First-principles data

β-Si₃N₄, Si-site Nb, charge -1, spin 1, about Cs symmetry, nucleus: Si with 4 N at 1.67 to 1.76 Å, 3.02 Å from the atom with the most spin, mean of 2 alike / PBEsol on HSE06 geometries / net spin on the atom (in its Voronoi cell): 0.042 electrons
Si-terminated bare CoSi₂(111) surface (outermost trilayer Si-Co-Si), C atom (bonded to H, 2 C and Co; one of 5 alike) of intact adsorbed CoCp(CO)2, surface concentration Γ = 0.91 nm⁻² / r²SCAN ΔSCF on r²SCAN+rVV10 geometries (remark: not checked against measurements; partly dissociated, with a bond stretched by over 18%) / core-level C 1s binding-energy shift (relative to C bonded to H, 2 C and Co in gaseous CoCp(CO)2, after adding the adsorbate-free surface's work function): -0.98 eV / initial-state part of the C 1s shift (relative to C bonded to H, 2 C and Co in gaseous CoCp(CO)2, after adding the adsorbate-free surface's work function): 1.20 eV
zinc-blende AlAs, Si–O defect pair (Si_Al–O_As), ground-state structure at each charge state q / DFT-r2SCAN (remark: not checked against measurements) / lowest principal value of the elastic dipole (positive if it expands the crystal) (charge +1, Fermi level at the valence band top): -17.0 eV / middle principal value of the elastic dipole (positive if it expands the crystal) (charge +1, Fermi level at the valence band top): -17.0 eV / highest principal value of the elastic dipole (positive if it expands the crystal) (charge +1, Fermi level at the valence band top): 0.7 eV
Fe_5 cluster on the clean AlN(101̄0) surface, without surface reaction / DFT-PBEsol (remark: the same calculation in r2SCAN+rVV10 missed its lab check) / energy of the heaped or upright form less the flat-lying form: 0.57 eV
monoclinic ZrO₂ (P2₁/c), Zr-site Pb, charge -1, spin 1/2, about C1 symmetry, nucleus: Zr with 7 O at 2.00 to 2.28 Å, 3.95 Å from the atom with the most spin / DFT-HSE06 (remark: this charge is never the stable one; the isotropic part lacks core polarization) / axial ⁹¹Zr hyperfine coupling b (A∥ = a + 2b): -1.08 MHz
zb-AlN:Ga,Gd with Ga on 12.5% and Gd on 12.5% of cation sites, stress-free, Al₃₆Ga₆Gd₆N₄₈ SQS supercell, one configuration / HSE06 on r²SCAN+rVV10 geometries (remark: not checked against measurements) / energy relative to the wurtzite phase: 45.8 meV per formula unit
Al (Fm3̄m), random distribution of Ga on the Al sublattice, 25.0 defects per 100 lattice sites, static lattice, directionally averaged / r²SCAN + Kubo-Greenwood on PBEsol geometries (remark: a cell changed shape, which a film might not allow) / residual resistivity: 3.3 μΩ cm / residual resistivity per defect concentration: 0.13 μΩ cm per % of sites
bare Ta(110), C atom (bonded to 3 H and C; one of 2 alike) of intact adsorbed acetylacetone (enol), coverage 0.81 per nm² / r²SCAN ΔSCF on r²SCAN+rVV10 geometries (remark: not checked against measurements) / core-level C 1s binding-energy shift (relative to C bonded to 3 H and C in gaseous Hacac, a mean over 2 such atoms, after adding the adsorbate-free surface's work function): -1.19 eV / initial-state part of the C 1s shift (relative to C bonded to 3 H and C in gaseous Hacac, a mean over 2 such atoms, after adding the adsorbate-free surface's work function): 0.99 eV / final-state (screening) part of the C 1s shift (relative to C bonded to 3 H and C in gaseous Hacac, a mean over 2 such atoms, after adding the adsorbate-free surface's work function): -2.18 eV